DFT results

At the HISS level, a missing Si atom close to the Si₄O₅N₂/Si(001) heterointerface (3.4 Å into the Si from interface 1, at a site bonded to 4 Si) (remark: one site in one model; one charge is only metastable; a nearby site is lower; a lower state of another sort isn't counted; not converged with the cell's size; the same calculation in HSE06 missed its lab check) shows a -1/-2 CTL with respect to the VBM of Si of 1.50 eV. According to HISS, interstitial H near the Si(001)/HfSiO₄ interface (0.2 Å into the amorphous HfSiO4 from interface 1, the upper (001) face of Si against HfSiO4, bonded to 1 Si at charge +1, bonded to 1 Si at charge -1) (remark: one site in one model; one charge is only metastable; its rebonding leaves an atom further out short of a bond; not converged with the cell's size; the same calculation in HSE06 missed its lab check) has a +1/0 CTL with respect to the VBM of Si of 2.31 eV.